First-principles data

When defect complex of an oxygen vacancy and an added nitrogen atom near the a-Al₂O₃/a-InGaZn₄O₇ heterointerface (d_int = 2.2 Å (in a-InGaZn₄O₇, from interface #1)) is calculated with r2SCAN (remark: one site in one model; a metastable level in HSE06; the glass itself may hold the carrier; the defect moves or rebonds away from this site; includes a wider rearrangement of the stack; the same calculation in HSE06 missed its lab check), the (+4/+3) charge transition level above the VBM of amorphous InGaZn₄O₇ is 0.51 eV. We ran transition-state theory on r²SCAN+rVV10 on the etch step (*Si)(*SiH)2Si• + CF3I(g) → (*Si)(*SiH)2SiI + CF3(g) (the dangling bond taking I from CF3I) on (110)-oriented silicon in which every top surface atom carries one H atom (lateral cell size: 1.25 nm²) (remark: this method missed its lab check on barriers; a barrierless path may exist; semilocal DFT tends to lower or remove radicals' barriers; the saddle may be that of another motion) and found that its base-10 logarithm of the reaction rate in s⁻¹ per unoccupied site, starting from the gaseous reactant at 1 Torr and 25 °C is 4.2, its base-10 logarithm of the reaction rate in s⁻¹ per unoccupied site, starting from the gaseous reactant at 1 Torr and 250 °C is 2.9 and its base-10 logarithm of the reaction rate in s⁻¹ per unoccupied site, starting from the gaseous reactant at 1 Torr and 600 °C is 2.4. We ran PBEsol on HSE06 geometries on Mg on Si's site next to Si on N's site in β-Si3N4 [P63/m] (charge -2, spin 1/2, on the N site with 3 Si at a mean 1.74 Å, about Cs symmetry, nucleus: Si with 4 N at 1.69 to 1.74 Å, 4.14 Å from the atom with the most spin, mean of 2 alike) and found that its N↑ − N↓ in the atom's Voronoi cell is 0.010 electrons. When the gas-phase silylation Mo(CH2CHCH2)Cp(CO)2 + SiH2Cl2 → Mo(SiHCl2)Cp(CO)2 + CH3CHCH2 is calculated with ωB97X-D3(BJ) (remark: an atom bridges the metal and another atom in the product), the r(Mo–Si) for the bond formed in the first product is 2.28 Å, the Mayer bond order (MBO) of the newly formed Mo–Si bond in the first product is 1.17 and the Hirshfeld charge q(Mo) in the first product is 0.24 e. We ran RPBE ΔSCF on r²SCAN+rVV10 geometries on a surface Ti atom (bonded to 8 Si, and to Si of the adsorbate; level with the adsorbate-free surface's top heavy atom; one of 2 alike) beside reacted SiI4 (split into Si (on Si and Ti) and 4 × I (on Ti)) on clean (001) face of TiSi₂ in the C54 structure (adsorbed at an areal density of 0.64/nm²) (remark: its lab check passed, but had no case like this; the thin slab distorts; the surface is metastable, as it has a lower form; other products may be lower) and found that its binding energy offset of the titanium 2p3/2 photoemission peak from the substrate's own peak is 0.52 eV. We ran r²SCAN ΔSCF on r²SCAN+rVV10 geometries on an O atom (in C2H5OZn; bonded to C and Zn, and to Zn of the surface) of the adsorbed product of the step O-ZnEt* + H2O2 → O-Zn(OEt)* + H2O (earlier: ZnEt2 binds at O-H and loses Et as C2H6) on (0001)-oriented wurtzite-phase ZnO, surface-hydroxylated to 5.6 bridging OH groups/nm² (adsorbed at an areal density of 0.92/nm²) (remark: its lab check passed, but had no case like this; the slab has an unscreened polarization field; the product may have lower forms) and found that its final-state contribution to the O 1s core-level shift relative to the substrate peak is 0.85 eV. When gaseous InMe(AsH3) (name: (arsine)(methyl)indium) is calculated with binary-encounter-Bethe (BEB) theory on G0W0 levels//ωB97X-D3(BJ) (remark: not checked against measurements), the electron-impact ionization rate constant (Maxwellian EEDF, T_e = 2 eV) is 1.2e-15 m³/s, the electron-impact ionization rate constant (Maxwellian EEDF, T_e = 3 eV) is 6.2e-15 m³/s, the electron-impact ionization rate constant (Maxwellian EEDF, T_e = 5 eV) is 2.9e-14 m³/s and the electron-impact ionization rate constant (Maxwellian EEDF, T_e = 10 eV) is 1.2e-13 m³/s. When the recoil ejection of Ru from the surface of clean Ru(10-10) surface (Ru at the very top of the surface launched straight out along the normal, 8×Ru-Ru bonds, A = 0.92 nm², T = 0 K) is calculated with r²SCAN molecular dynamics (remark: not checked against measurements; r2SCAN probably overstates the slab's magnetism), the estimated asymptotic outward kinetic energy of Ru for an initial recoil energy of 8.388 eV is 0.35 eV and the estimated asymptotic outward kinetic energy of Ru for an initial recoil energy of 11.06 eV is 3.08 eV. When an In atom (bonded to 5 O at 2.06 to 2.30 Å) (the lower in coupling of 2 such) in amorphous oxide of In and Zn in the atomic ratio 5:1 (quenched sample no. 5, free of defects) is calculated with r²SCAN with semicore states (remark: such values missed their lab check, which had only other elements; a learned potential made the glass), the ¹¹⁵In C_Q is -253 MHz. We ran r2SCAN on an O atom (bonded to 1 In, 1 Ga and 2 Zn; 3.32 Å from the defect) at interstitial H (charge -1; as a hydroxyl; nearest metals Ga at 2.3 Å, Ga at 2.5 Å, Ga at 2.6 Å, Zn at 2.6 Å and In at 2.6 Å) in amorphous indium gallium zinc oxide with an atomic ratio of In:Ga:Zn = 2:1:2 (remark: such values missed their lab check; a learned potential made the glass; metals trap two of the electrons, and in HSE06 such forms are almost never as stable as charge +1; includes a lasting rearrangement of the glass) and found that its ¹⁷O NMR quadrupolar coupling parameter C_Q is 2.34 MHz and its electric field gradient asymmetry parameter is 0.81. When Lu on Hf's site next to a vacancy of O in monoclinic HfO2 [P21/c] (charge 0, spin 1/2, on the O site with 3 Hf at a mean 2.08 Å, about C1 symmetry, nucleus: O with 3 Hf at 2.04 to 2.17 Å, 3.73 Å from the atom with the most spin) is calculated with PBEsol on HSE06 geometries, the ¹⁷O isotropic hyperfine coupling constant is -8.24 MHz, the anisotropic ¹⁷O hyperfine coupling constant b (A∥ = a + 2b) is -1.36 MHz, the ¹⁷O C_Q is 0.94 MHz and the N↑ − N↓ in the atom's Voronoi cell is 0.036 electrons. We ran rev-vdW-DF2 on the band of the Ti-Cl stretch of Cl bonded to Ti (mixed with the Ti-O stretch of OH bonded to Ga and Ti; the higher in wavenumber of 2 such; one mode per cell) at the reacting site after the step O-H* + TiCl4 → O-TiCl3* + HCl on amorphous InGaZnO4 with 6.9 OH per nm² (1.2 nm² cell) (remark: one small patch, and a learned potential made the glass; the product may have lower forms) and found that its average bond length for the stretching mode is 2.235 Å. We ran B3LYP-D4/C-PCM with no outer waters on the [Mn(C₂O₄)(OH)(H₂O)₃]⁻ anion in water (octahedral, sextet, ligand bound by 2 carboxyl O; ligand, in any protonation state: oxalate) and found that its minimum Mn–O_carboxyl bond distance is 2.187 Å, its maximum Mn–O(carboxyl) bond distance is 2.197 Å, its r(Mn-OH) is 2.022 Å, its shortest Mn–O(aqua) bond length is 2.304 Å and its maximum Mn–O(water) bond length is 2.326 Å. When gaseous ScCp2(SiH3) (name: bis(cyclopentadienyl)(silyl)scandium) is calculated with G0W0@ωB97X-D3(BJ)//ωB97X-D3(BJ) (remark: not checked against measurements), the binding energy of the occupied level numbered 7 from the HOMO, degenerate sets counted once is 13.0 eV, the binding energy of the occupied level numbered 8 from the HOMO, degenerate sets counted once is 13.4 eV, the binding energy of the occupied level numbered 9 from the HOMO, degenerate sets counted once is 13.8 eV, the binding energy of the occupied level numbered 10 from the HOMO, degenerate sets counted once is 14.0 eV, the binding energy of the occupied level numbered 11 from the HOMO, degenerate sets counted once is 16.2 eV and the binding energy of the occupied level numbered 12 from the HOMO, degenerate sets counted once is 17.7 eV. When the Zn-vacancy pair (Zn_Al–V_Al) in AlN (aluminum nitride) (charge 0, spin 1, about Cs symmetry, nucleus: Zn with 4 N at 1.98 to 2.04 Å, part of the defect, 3.16 Å from the atom with the most spin) is calculated with PBEsol on HSE06 geometries (remark: the ground state is unsure; may be spin-contaminated; the isotropic part lacks core polarization), the isotropic part of the zinc-67 hyperfine coupling is 6.96 MHz and the b(⁶⁷Zn) (hyperfine convention A∥ = a + 2b) is 1.83 MHz. We ran r2SCAN on an O atom (bonded to 3 Ga; 3.30 Å from the defect) at an O vacancy (charge +2; the missing O was bonded to 1 In and 2 Ga; nearest metals Ga at 2.2 Å, Ga at 2.4 Å, Ga at 2.8 Å, Ga at 2.8 Å and In at 2.9 Å) in amorphous oxide of In and Ga in the atomic ratio 1:5 (remark: not checked against measurements; a learned potential made the glass; without the cell's charged background, about 0.2 eV higher per unit of positive charge; with the core hole its sign may differ) and found that its O 1s binding energy shift in the initial-state approximation, relative to the O mean in the pristine film is -0.69 eV and its initial-state O 1s core-level binding energy shift relative to the same atom in the defect-free structure is 0.06 eV. We ran PW6B95-D3(BJ)//ωB97X-D3(BJ) on the gas-phase protolysis MoH2(EtCp)2 + HCl → MoH2(EtCp)Cl + EtCpH (EtCpH: 1-ethylcyclopentadiene) (remark: the same calculation in ωB97M-V missed its lab check on activation energies; the saddle lies below the separated products) and found that its H(TS) − H(separated reactants) at 298 K on the singlet (S = 0) surface is 98.6 kJ/mol. When Si₃H₈* ⟶ SiH₃SiH₂* + SiH₃* on Co/Si-terminated CoSi(100) with a CH₂CHCH₂ areal density of 3.4 per nm² (periodic surface cell of 1.17 square nanometres) is calculated with harmonic transition-state theory on rev-vdW-DF2 (remark: this method missed its lab check on clean surfaces' barriers; the barrier may be far too high, as the path may not begin at the reactant's lowest pose; the layer rearranges into a higher form than its reference, and a lower one may exist; a lower path, on which other bonds change too, may exist), the log10(reaction probability per collision from the gas) at 300 °C, site blocking by the layer ignored is -13.8. We ran r²SCAN-D4//ωB97X-D3(BJ) on NbCl₃I₂ + HI → NbCl₂I₃ + HCl (gas-phase protonolysis) (remark: the same calculation in ωB97M-V missed its lab check on transition metals' reaction enthalpies) and found that its enthalpy change from reactants to products at 298 K is 8.5 kJ/mol. We ran harmonic transition-state theory on optB88-vdW//rev-vdW-DF2 on SiHCl₃* dissociation into SiHCl₂* and Cl* on Si-terminated CoSi₂(111) with 5.4 preadsorbed Co atoms per nm² (periodic surface cell of 1.12 square nanometres) (remark: the same calculation in rev-vdW-DF2 missed its lab check on clean surfaces' barriers; it may split as it lands; the program warned about an electronic state; DFT didn't follow the whole path) and found that its log₁₀ of the forward rate constant k_f (s⁻¹) at 200 °C is 9.6, its log₁₀ of the forward rate constant k_f (s⁻¹) at 300 °C is 10.1 and its log₁₀ of the forward rate constant k_f (s⁻¹) at 400 °C is 10.5. When the SnS-type SiGeSeTe monolayer with an upper Si–Te sublayer and a lower Ge–Se sublayer (coherent polarization reversal at fixed lattice) is calculated with r2SCAN (remark: not checked against measurements; the gap closes away from the polar form, so it's sensitive to the k-mesh), the E_barrier (polarization switching) is 286.69 meV per 4-atom cell. When an O atom (bonded to 2 In and 2 Zn at 1.96 to 2.34 Å) in amorphous oxide of In and Zn in the atomic ratio 1:2 (quenched sample no. 7, free of defects) is calculated with r²SCAN with semicore states (remark: such values missed their lab check; a learned potential made the glass), the ¹⁷O NMR quadrupolar coupling parameter C_Q is -1.22 MHz. Measurements on ZnS (phase not stated) find a defect level above the valence band of 2.78 eV (for Cr, single acceptor (0/-), optical value). We ran DD-r²SCAN on Cr on the Zn site in zinc-blende ZnS [F-43m] (spin magnetic moments of 4 and 5 μB in charge states 0 and -1, respectively) and found that its acceptor level (0/-) above E_v is 2.92 eV and its acceptor level (0/-) below E_c is 1.02 eV. When a C atom (in C12H31GaN3; bonded to 3 H and C; C-C 1.51 Å) of reacted Ga(NEt2)3 (turned into C12H31GaN3 (with H from the slab, on O)) on hydroxylated α-cristobalite SiO₂(101) (single silanols, 4.9 OH/nm²) (adsorbed at an areal density of 0.61/nm²) is calculated with r²SCAN on r²SCAN+rVV10 geometries (remark: other products may be lower), the Bader effective charge of carbon in the ground state is 0.04 e, the Bader charge of C with the core hole (hole charge included) is -1.11 e and the Bader electrons gained by the adsorbate upon core-hole creation (overestimates the charge transfer) is 0.08.